{"compound": "RbKAu2C4", "space_group": "P-4m2, no. 115", "method": "DFT (r2SCAN)", "density [g/cm3]": 4.583, "average nearest-neighbor distance [Å]": 1.929, "unit-cell parameter a [Å]": 5.158, "lattice parameter c [Å]": 7.715, "average nearest-neighbor distance around K (CN = 8) [Å]": 3.201, "average nearest-neighbor distance around Rb (CN = 8) [Å]": 3.361}